{"formula": "cubic Ba₂HfTiO₆", "sg": "Fm3̄m", "xc": "r2SCAN", "shear modulus of elasticity [GPa]": 112, "Young's modulus [GPa]": 277, "negative ratio of transverse to axial strain": 0.24, "density [g cm⁻³]": 7.29, "B [GPa]": 176, "universal anisotropy index A^U": 0.00}